| Crystal | Symmetry | Theory | Theoretical band gap [eV] |
|---|---|---|---|
| Mn2Fe5Pd | No. 99 | GGA-PBEsol | 0.00 |